Calculated properties

## Nb2 Ni3 Pt1 (C2, #5)
RPA@r2SCAN results
remark: doubtful: it includes the strain energy of another functional's geometry
E_mix (ref. NbPt2 and NbNi2, both Immm): 1.747 meV per atom